DFT results

orthorhombic tridymite (SiO2) in C2221, (110) surface, 4.4 Å film
functional: PBE
CBM depth below vacuum: 2.94 eV
expt.: SiO2 (amorphous): electron affinity 0.9 eV (300 K, approximate)

Ba1 Mg2 Sr1, (010) slab, ~8 Å thick, indexed on the ordered crystal's axes, outermost Ba replaced by Rb
functional: PBE
electron work function: 2.44 eV